Computed values

1. Pt2CoRu5Al8 [I4/mmm], +1% biaxial strain in the (100) plane: r2SCAN c-axis length 23.89 Å, ρ 9.046 g/cm^3, mean distance to the closest neighbouring atom 2.547 Å, d_min(Al–first shell) 2.510 Å, distance from Al to its farthest first-shell neighbor 3.277 Å, ε⊥ (normal to the (100) plane) -0.667 %